Task: estimate the r²SCAN result for PaB12 (space group No. 225).
Answer: V/N 8.1 Å3/atom

Q: What does r²SCAN give for NaCuMnS2 (space group P21/m)?
A: The V/N is 18.2 Å3/atom.

Task: estimate the r²SCAN result for Ta6Ni16Si7 (space group No. 225).
Answer: V/N 11.9 Å3/atom

Q: What does r²SCAN give for BaMo3Te3 (space group P63/m)?
A: The V/N is 26.5 Å3/atom.